Simulation summary

the reaction HCOOH* → COOH* + H* on Rh(211) precovered with 1.7 hfac per nm², 1.78 nm² cell, hfac: hexafluoroacetylacetonate
functional: harmonic transition-state theory on optB88-vdW//rev-vdW-DF2
remark: the same calculation in rev-vdW-DF2 missed its lab check on clean surfaces' barriers; the layer has a lower arrangement that the search missed; the search may have missed a lower arrangement of the layer; any barrier to entering the layer is left out; the saddle is mainly another motion than the bond's breaking
log10 of the reaction probability per collision from the gas (300 °C, if the layer doesn't block it): 0.0

reaction Ru(EtCp)(dmpd)* → Ru(EtCp)* + dmpd* on Ru(0001) precovered with 3.8 NH per nm², 1.59 nm² cell, dmpd: 2,4-dimethylpentadienyl
functional: harmonic transition-state theory on RPBE//rev-vdW-DF2
remark: the barrier may be too high, as the path starts above the reactants' lowest state; the path may rise further; only an estimate, as no saddle converged; may be too fast, as any rise to the separated fragments isn't counted
log10 of the reaction probability per collision from the gas (300 °C, if the layer doesn't block it): -35.5